1. wurtzite GaN in P63mc, Fe on Ga's site next to P on N's site, charge -1, spin 2, about Cs symmetry: DD-PBE0 on HSE06 geometries total spin-up minus spin-down population of the Fe atoms 3.48 electrons, total spin-up minus spin-down population of the Ga atoms 0.11 electrons, total spin-up minus spin-down population of the N atoms 0.34 electrons, total spin-up minus spin-down population of the P atoms 0.07 electrons